Computed values

ωB97M-V//r²SCAN+rVV10 run on hydroxylated ZnO (wurtzite) (0001), 5.6 bridging OH/nm^2, reaction O-H* + GaMe3 → O-GaMe2* + CH4 (first ligand exchange), 1.08 nm² simulation cell (remark: not checked against measurements; the polar slab has an unscreened field) finished: net reaction energy including product desorption, from separated reactants to separated products = -1.95 eV, energy of reaction from isolated reactants to adsorbed products, before any product desorbs = -2.16 eV, energy of desorption of the gaseous product = 0.21 eV